Simulation summary

At the a collision-limit estimate on CCSD(T)//PBE0-D3(BJ) level, the gas-phase reaction GeH2(OH2) → GeH2 + H2O (remark: not checked against measurements) shows a log10 of an upper bound on the high-pressure rate constant in s⁻¹ (200 °C) of 10.9, a log10 of an upper bound on the high-pressure rate constant in s⁻¹ (300 °C) of 11.8 and a log10 of an upper bound on the high-pressure rate constant in s⁻¹ (400 °C) of 12.3.

At the r²SCAN level, H interstitial near the amorphous Al<sub>2</sub>O<sub>3</sub>/amorphous InGaZn<sub>4</sub>O<sub>7</sub> interface (4.4 Å into the amorphous InGaZn4O7 from interface 2, bonded to 1 O at charge +1, bonded to 1 In + 1 Zn at charge -1, Fermi level at the VBM of amorphous InGaZn4O7, against H2 molecules) (remark: one site in one model; not checked against measurements) shows a formation energy (charge +1) of -1.76 eV.

According to ωB97M-V//r2SCAN+rVV10, the reaction [C5H13O2Si]* + Ru(chd)(CO)3 → [C5H13O2Si]Ru(chd)(CO)2* + CO (Ru(chd)(CO)3 = tricarbonyl(1,3-cyclohexadiene)ruthenium) at a full inhibitor layer of trimethoxy(propyl)silane (bound by Si(nPr)(OMe)3 + H* → SiC5H13O2* + CH4O; 2.8 per nm²), less one molecule per cell, on amorphous SiO2 with 4.1 OH per nm² (1.45 nm² cell) (remark: not checked against measurements; one patch of a glass that a learned potential made; the slab has a lower form) has a reaction energy (from the separated reactants to the adsorbed products) of 0.51 eV.

According to DD-r2SCAN + one-dimensional multiphonon theory with HSE06 coupling, a B-on-Ga substitution neighboring a vacant Ga site in GaN (net spin 1 μB at charge -2 and 0 μB at charge -3) (remark: other routes probably dominate; such values missed their lab check badly, and real capture can be far faster) has a direct multiphonon capture cross-section at 300 K (electron capture at charge -2) of 5.8e-24 cm².

According to transition-state theory on r2SCAN+rVV10, tetrakis(dimethylamido)titanium adsorbed on a full inhibitor layer of aniline (bound by aniline + OH* → C6H6N* + H2O; 2.7 per nm²), less one molecule per cell, on amorphous TiO<sub>2</sub> with 4.1×10¹⁴ OH/cm² (1.46 nm² cell) (remark: not checked against measurements; one patch of a glass that a learned potential made; with estimated vibrations) has a Arrhenius activation energy of molecular desorption (250 °C) of 1.52 eV, a log10 of the prefactor of molecular desorption in s⁻¹ (250 °C) of 21.4, a log10 of the rate constant of molecular desorption in s⁻¹ (150 °C) of 3.2, a log10 of the rate constant of molecular desorption in s⁻¹ (250 °C) of 6.7 and a log10 of the rate constant of molecular desorption in s⁻¹ (350 °C) of 9.0.

According to RPBE//rev-vdW-DF2, the reaction Ir(cod)(Cp)* → Ir(Cp)* + cod* on Ir(111) (cod: 1,5-cyclooctadiene) (remark: DFT didn't follow the whole path; the reactant is unbound in this method, so this means little) has an activation barrier from the adsorbed reactant of 2.17 eV.

At the r2SCAN + Boltzmann transport with a constant mean free path level, La3HfSb5 in P63/mcm (r2SCAN structure) (remark: not checked against measurements; without dispersion, so weakly bound layers or chains may lie too far apart) shows a transverse orbital magnetoresistance Δρ/ρ (averaged over three axes, with field times mean free path at 100 T nm) of 2.4 %, a transverse orbital magnetoresistance Δρ/ρ (averaged over three axes, with field times mean free path at 1000 T nm) of 35 %, a longitudinal orbital magnetoresistance Δρ/ρ (averaged over three axes, with field times mean free path at 100 T nm) of 1.6 % and a longitudinal orbital magnetoresistance Δρ/ρ (averaged over three axes, with field times mean free path at 1000 T nm) of 15 %.

According to LAK on r2SCAN geometries, a Ga atom (bonded to 5 O; to 4 O without the defect; 3.58 Å from the defect) at interstitial H (charge -1; as H on metal; nearest metals Ga at 1.5 Å, Ga at 2.9 Å, Ga at 2.9 Å, Ga at 3.0 Å and Ga at 3.0 Å) in a-Ga<sub>2</sub>O<sub>3</sub> (remark: such values missed their lab check; a learned potential made the glass; usually not the lowest form at this charge; includes a lasting rearrangement of the glass; the sign means little, as η is near 1) has a quadrupole coupling C_Q of ⁷¹Ga of 17.7 MHz.

According to ωB97M-V//ωB97X-D3(BJ), gaseous HfH2(SH) (name: dihydrido(sulfanyl)hafnium) (remark: not checked against measurements) has an adiabatic ionization energy of 7.12 eV.

At the r2SCAN+rVV10 level, the reaction Si-O + H2O → Si-OH + H-O of one molecule with one Si-O bond in Si<sub>4</sub>O<sub>5</sub>N<sub>2</sub> (amorphous) (at one 1.62 Å bond picked as typical, with the attacked Si bonded to 4 O, and the leaving O to 2 Si at an angle of 128° to the bond, at the transition state) (remark: a learned potential made the glass; the highest of 2 saddles) shows a Bader charge of the attacked Si of 3.26 e, a Bader charge of the leaving O of -1.53 e, a Bader charge of the molecule's O of -1.40 e and a Bader charge of the transferred H of 0.65 e.

According to r2SCAN-D4//ωB97X-D3(BJ), the gas-phase dissociative electron attachment e⁻ + Nb(NtBu)(OH)2 → Nb(NtBu)(OH) + OH⁻ (remark: not checked against measurements; a ground state's spin is unsure) has a thermochemical threshold energy at 0 K of 3.66 eV.

According to rev-vdW-DF2, MoCp(CO)2(NO) adsorbed on Mo(110) precovered with 4.6 H per nm² (1.75 nm² cell) has a shortest bond from adsorbate Mo to surface Mo of 2.79 Å, a shortest bond from adsorbate C to surface Mo of 2.20 Å, a shortest bond from adsorbate O to surface Mo of 2.09 Å, a shortest bond from adsorbate N to surface Mo of 2.10 Å, a longest Mo-C bond length within the adsorbate of 2.35 Å and a C-C bond length within the adsorbate of 1.43 Å.

At the HSE level, an O self-interstitial in GaInO<sub>4</sub>Zn in P2/m, no. 10 (with its cations ordered, net spin 1 μB at charge -1 and 0 μB at charge -2) (remark: one charge is never the lowest (negative U)) shows a transition level above valence band (-1/-2) of 2.26 eV and a transition level below conduction band (-1/-2) of 0.76 eV.

According to r²SCAN, an O atom (bonded to 3 In; to 3 In and 1 Zn without the defect; 3.02 Å from the defect) at interstitial H (charge -1; as a hydroxyl; nearest metals Zn at 2.4 Å, Zn at 2.5 Å, In at 2.5 Å, In at 2.9 Å and In at 3.3 Å) in amorphous In-Ga-Zn oxide (In:Ga:Zn = 5:1:3) (remark: such values missed their lab check; a learned potential made the glass; it may ionize in a larger cell; metals trap two of the electrons, and in HSE06 such forms are almost never as stable as charge +1; includes a lasting rearrangement of the glass) has a quadrupole coupling C_Q of ¹⁷O of 4.66 MHz and a field-gradient asymmetry η of 0.24.

According to rev-vdW-DF2//r2SCAN+rVV10, the reaction SiH3Cl(g) → SiH3* + Cl* (dissociative adsorption; the two halves go to facing atoms of two dimer rows) at whichever two nearby dimer atoms give the lowest path (bare Si and bare Si) on clean Si(001)-(2×1) (2.36 nm² cell) (remark: not checked against measurements) has an adsorption energy before reaction (negative if bound) of -0.47 eV and a reaction energy (from the separated reactants to the product, at the best site found) of -2.14 eV.

According to r2SCAN+rVV10, a free-standing (100) film of 6 cation layers cut from antipolar orthorhombic (Pbca) Hf0.5Zr0.5O2 (indexed on a 10.0 × 5.2 × 5.1 Å cell, Hf and Zr in alternate planes, with 2 × (O replaced by 2 F) on each face per 27 Å² cell) (remark: not checked against measurements) has a surface energy (mean of both faces, relative to the crystal and free HF and H2O at 0 K) of -1.0 J/m2, an energy relative to the bulk monoclinic (P21/c) phase and free HF and H2O at 0 K of -253.9 meV per cation, an energy of the crystal that it was cut from relative to the bulk monoclinic (P21/c) phase of 21.6 meV per cation, an energy change from the bare film (per O replaced by 2 F, taking up HF and giving off H2O, negative if favorable) of -2.676 eV, a magnitude of the difference between its faces' vacuum levels of 0.00 eV and a change in ionisation energy from the bare film (from the bulk band edge, mean of both faces) of 0.13 eV.

At the r²SCAN level, an N vacancy with added 2 F near the interface of Si3N4 on Si(001) (0.1 Å into the Si from interface 1) (remark: one site in one model; the same calculation in HSE06 missed its lab check) shows a transition level above valence band of Si (+1/0) of 0.40 eV.

According to PBE0-D3(BJ)//ωB97M-V, the gas-phase reaction Ti(iBu)4 → TiH(iBu)3 + Me2C=CH2 (remark: not checked against measurements; the saddle lies below the separated products) has an activation enthalpy at 298 K (one step) of 113.5 kJ/mol.

According to r2SCAN on r2SCAN+rVV10 geometries, reacted HCl (split into Cl (with no bond to the surface) and H (on N)) on β-Si3N4(0001) with 6.0 NH2 and 6.0 NH per nm² (coverage 0.67 per nm²) (remark: other products may be lower) has a shift of the vacuum level by the adsorbate (relative to the adsorbate-free surface) of 0.83 eV.

According to r2SCAN ΔSCF on r2SCAN+rVV10 geometries, a C atom (in C9H24HfN3; bonded to 2 H, N and C; one of 3 alike) of the adsorbed product of the step Hf(NEtMe)4 → Hf(NEtMe)3* + NEtMe* on bare, unpassivated (-111) surface of the monoclinic polymorph of ZrO<sub>2</sub> (coverage 0.75 per nm²) (remark: its lab check passed, but had no case like this; the product may have lower forms) has a core-level C 1s binding energy (from the vacuum level of the adsorbate-free surface, calibrated to one measured line) of 290.73 eV.

At the r2SCAN + Kubo-Greenwood on PBEsol geometries level, randomly placed Zr atoms on Si sites in ZrSi2 in Cmcm (2.9 per 100 lattice sites, or 4% of the Si sites, atoms at rest, averaged over directions) (remark: not checked against measurements; many defects may have changed form on relaxing) shows a residual resistivity of 147 μΩ cm and a residual resistivity per defect concentration of 50 μΩ cm per % of sites.

At the r2SCAN+rVV10 level, the reaction AlH2* + F* → Al vacancy + AlH2F(g) at a top Al atom (originally bonded to 2 O and 2 F) on amorphous Al<sub>2</sub>O<sub>3</sub> with 7.2 F/nm² (1.11 nm² cell) (remark: not checked against measurements; a state may be metastable; one patch of a glass that a learned potential made; the surface is metastable, as it has a lower form) shows a desorption energy of the etch product of 2.75 eV.

At the transition-state theory on r2SCAN+rVV10 level, the reaction MoF6 → MoF5* + F* at a full inhibitor layer of acetylacetone (enol) (bound by Hacac → C5H7O2* + ½ H2; 2.7 per nm²) on W(110) (clean surface) (1.48 nm² cell, gas at 10 Pa) (remark: not checked against measurements; each molecule is taken to wait as the bound ion; from a constrained structure, not a true saddle; the adsorbed precursor is ionized, so this holds only at about one per cell; the inhibitors move aside, over an unknown barrier; the product can fall back, so it assumes a further step that takes 1 s; the rate leaves out the wait in a deeper state, so may be far too fast; the top may be a constrained point on the way into the layer; with estimated vibrations) shows a log10 of the net rate per site in s⁻¹, ignoring competing reactions (250 °C) of 3.8, a log10 of the net rate per site in s⁻¹, ignoring competing reactions (400 °C) of 3.9 and a log10 of the net rate per site in s⁻¹, ignoring competing reactions (550 °C) of 2.3.

At the r²SCAN level, brittle cleavage along a (10-10) sheet of Ga solutes occupying Al lattice sites in AlN in P6<sub>3</sub>mc, no. 186 (wurtzite structure, 1.62 Ga per nm² or 1 per 4 primitive cells of the plane, neutral cell, cut between atomic planes 1.79 Å apart, with Al and N outermost on both sides) shows a traction (at a rigid opening of 0.25 Å) of 37.8 GPa, a traction (at a rigid opening of 0.45 Å) of 44.1 GPa, a traction (at a rigid opening of 0.65 Å) of 41.7 GPa, a traction (at a rigid opening of 0.9 Å) of 34.4 GPa, a traction (at a rigid opening of 1.4 Å) of 19.1 GPa and a traction (at a rigid opening of 2.2 Å) of 6.04 GPa.